At the HSE06 level, a P atom occupying a Si lattice site (P$_\text{Si}$) in Cu$_{8}$SiSe$_{6}$ [Pmn2$_{1}$, No. 31] (remark: By its imaginary polar vibration the perfect crystal would distort at 0 K, and these numbers are for the undistorted form) shows a (−1/+1) transition level above the valence band of 1.13 eV and a (−1/+1) transition level below the conduction band of 0.16 eV.